Simulation summary

At the r2SCAN+rVV10 level, the etch step (*N)2SiF2 + HCl(g) → (*N)SiClF2 + *NH (HCl breaking the Si-N back bond; once the site has reacted with 1 HF) on a-Si3N4 with 4.3 NH2/nm² and 4.3 NH/nm² (1.16 nm² slab cell, reaction at the Si with starting bonds of 1.59 and 1.60 Å to F and 1.71 and 1.73 Å to N, of which the 1.71 Å one is cleaved) (remark: a proton is already shared or passed in the adsorbed state; one patch of a glass that a learned potential made; one site of one small amorphous model; the saddle covers only a later part of the step; the saddle may be that of another motion; the surface is metastable, as it has a lower form) shows a zero-point contribution to the activation barrier measured from the adsorbed reactant of 0.00 eV.
At the rev-vdW-DF2//r2SCAN+rVV10 level, the reaction Y(OCH3)3* + 3 H* (on O) → Y vacancy holding 3 H + Y(OCH3)3(g) at a top Y atom (originally bonded to 5 O) on clean Y2O3(111), bixbyite (D5_3) structure (periodic surface cell, 1.94 nm² in area) (remark: not checked against measurements) shows an etch product desorption energy of 6.77 eV.
At the transition-state theory on HSE06-D3(BJ)//r2SCAN+rVV10 with a ωB97M-V cluster correction level, the etch step (*Si)3Si(OH) + HF(g) + H2O(g) → (*Si)3SiF + H2O(g) + H2O(g) (HF replacing OH, with H2O as the proton's relay) on Si(111):OH (one OH bound to each first-layer Si) (simulation box with 1.15 nm² in-plane area) (remark: r2SCAN+rVV10 missed its lab check on barriers; a higher saddle may lie on the way; the products lie above the transition state) shows a log10 of the rate constant in s⁻¹ for reaction from the adsorbed state at 25 °C of -3.2, a log10 of the rate constant in s⁻¹ for reaction from the adsorbed state at 250 °C of 3.6 and a log10 of the rate constant in s⁻¹ for reaction from the adsorbed state at 600 °C of 7.3.
According to r2SCAN meta-GGA, an O atom (bonded to 1 In and 3 Zn; 2.42 Å from the defect) at an O vacancy (charge +2; the missing O was bonded to 4 Zn; nearest metals Zn at 2.0 Å, Zn at 2.4 Å, Zn at 2.8 Å, Zn at 2.8 Å and Zn at 3.1 Å) in amorphous In-Zn mixed oxide with a molar In-to-Zn ratio of 1:2 (remark: not checked against measurements; a learned potential made the glass; includes a lasting rearrangement of the glass; without the cell's charged background, about 0.2 eV higher per unit of positive charge; with the core hole its sign may differ) has a ΔEB(O 1s, initial state) with respect to the pristine-film O average of 0.36 eV and a ΔEB(O 1s, initial state) with respect to the same site in the defect-free cell of 0.39 eV.
According to r2SCAN+rVV10//rev-vdW-DF2, solid C19H46N3SbSi3 (SMILES CC(C)(C)[N]1[Sb]2[N](C(C)(C)C)[Si](C)(C)C([Si]1(C)C)[Si](C)(C)[N]2C(C)(C)C) (molecular crystal, sp. gr. P21/c, Z(primitive) = 4) (remark: the same calculation in rev-vdW-DF2 missed its lab check on differences between like compounds) has an E_sub (no ZPE or thermal corrections) of 142.7 kJ mol⁻¹ and an enthalpy of sublimation at 298 K, estimated as the static sublimation energy minus 2RT of 137.8 kJ mol⁻¹.
According to ωB97M-V//r2SCAN+rVV10, the ligand transfer F* + SiBr4 → Br* + SiFBr3, which hands Br to a top In atom (originally bonded to 3 O and 3 F) on fluorinated bixbyite In2O3(111), with 3.4 F per nm² (1.78 nm² cell) (remark: r2SCAN+rVV10 missed its lab check on barriers; a higher saddle may lie on the way; a lower path may exist; the barrier may be largely the molecule's release from another site) has a transition state energy with respect to the separated reactants of 0.11 eV and a reverse activation energy from the adsorbed products of 1.87 eV.
At the ωB97X-D3(BJ) level, the transition state of the gas-phase ligand exchange Mo(CH2CHCH2)Cp(CO)2 + SiCl4 → MoCpCl(CO)2 + SiCl3CH2CHCH2 (singlet path) shows a Mo-C distance (breaking bond) of 2.15 Å, a Mo-C Mayer bond order (breaking bond) of 1.55, a Si-Cl distance (breaking bond) of 2.93 Å, a Si-Cl Mayer bond order (breaking bond) of 0.27, a r_Mo–Cl (forming bond) of 3.53 Å and a BO_Mayer(Mo–Cl) of the forming bond of 0.10.
At the r2SCAN meta-GGA level, B(i) diffusion in alpha-quartz germanium dioxide (path: the lowest for long-range travel along one line, charge +3) (remark: depends on the cell's size; a rival form or path lies close; not checked against measurements) shows a lowest principal component of the activation elastic dipole tensor, transition state minus the orientation average of the ground state (positive if the crystal expands) of -4.2 eV, a middle eigenvalue of ΔP = P_saddle − ⟨P_ground state⟩, with ⟨ ⟩ the average over orientations (positive for lattice expansion) of 0.7 eV and a ΔP_max, largest principal elastic dipole of the transition state after subtracting the orientation-averaged ground-state dipole (positive for dilatation of the crystal) of 5.0 eV.
At the level of a mean-field microkinetic model on rev-vdW-DF2 (worse than guessing on published processes), the Mo(EtBz)2/H2O thermal ALD process for Mo on Mo(111) (doses: 10 Pa for 2 s then 100 Pa for 10 s, with 5 s purges, PhEt: ethylbenzene) (remark: this model missed its lab check; the precursor already loosens a ligand as it lands; the model has no sink for the precursor's carbon, so any that stays limits growth; saturation is unsure, as dense layers rebuild the surface; unlimited, CVD-like growth from an endless supply of gas, with solid MoO2 favoured) shows a net Mo GPC at 200 °C of 40 atoms/nm².
At the HSE06 on r2SCAN geometries level, an O atom (bonded to 4 Zn; 3.73 Å from the defect) at interstitial H (charge -1; as H on metal; nearest metals Zn at 1.6 Å, Zn at 1.6 Å, Zn at 2.6 Å, Zn at 2.7 Å and Zn at 2.9 Å) in amorphous In-Zn mixed oxide with a molar In-to-Zn ratio of 1:5 (remark: such values missed their lab check; a learned potential made the glass; the structure isn't a minimum in HSE06; usually not the lowest form at this charge; includes a lasting rearrangement of the glass) shows an oxygen-17 quadrupolar coupling C_Q of 2.56 MHz.
According to ωB97X-D3(BJ), the gas-phase protolysis WH2Cp2 + CH3SH → WH2(CH3S)Cp + CpH has an activation entropy at 298 K and 1 bar relative to the separated reactants on the singlet surface of -174.2 J/(mol K) and a ΔZPVE from the separated reactants to the singlet TS of -3.3 kJ mol⁻¹.
According to r2SCAN meta-GGA, Cu at the Σ5 (310)[001] symmetric tilt grain boundary in bcc W (most stable interstitial site, one solute atom per 0.79 nm²) (remark: this method missed its lab check) has an E_seg relative to a substitutional site in bulk W (negative if bound) of -0.69 eV.
According to LDA on r2SCAN+rVV10 geometries, a substrate-free ZrO2 film with a thickness of 6 cation layers, cut parallel to the (100) plane of the polar Pca21 crystal (lutetium substituted for zirconium in the outermost cation layer, 2 Lu and 1 oxygen vacancy per 51 Å² (1×2) cell, bare surfaces, polar axis along c) (remark: not checked against measurements; the doped film is only metastable) has a Lu incorporation energy from bixbyite Lu2O3 with monoclinic ZrO2 formed of 0.080 eV per Lu and a ΔE_vac(doped) − ΔE_vac(undoped) with ΔE_vac taken as dopant-side face minus far face of -0.52 eV.
According to r2SCAN+rVV10, Co_5/ZnO(10-10) (wurtzite, bare surface) (minimum-energy configuration found, non-reacted with the surface) (remark: this method missed its lab check; rests on an intact structure that is metastable against reacting with the surface; the reference is hcp Co, though this method puts fcc lower) has a formation energy per atom relative to the bulk metal of 1.63 eV.
According to optB88-vdW//rev-vdW-DF2, the formation of Ni(CH2CHCH2)* and CH2CHCH2* from Ni(CH2CHCH2)2* on the Si-terminated (111) face of NiSi2 precoated with silicon at 15.6 at./nm² (slab area 1.15 × 10⁻¹⁴ cm² per cell) (remark: the same calculation in rev-vdW-DF2 missed its lab check on clean surfaces' barriers) has an Ea from the adsorbed reactant of 0.14 eV, an apparent activation energy relative to the gas-phase reactant of -1.95 eV and a coverage-induced shift of the transition-state energy from its clean-surface value, both relative to the gas phase of 0.88 eV.
According to LAK on r2SCAN+rVV10 geometries, 2H-MoTe2 (P63/mmc) with V on 2% of the Mo sites (2.6×10²⁰ cm⁻³) (bulk layered crystal, periodic array of neutral dopants, at the undoped r2SCAN+rVV10 lattice, no spin-orbit coupling) (remark: not checked against measurements; the sampled k-points may miss some valleys) has a Fermi level position below the valence band maximum of 0.050 eV and an EC − EF of 0.962 eV.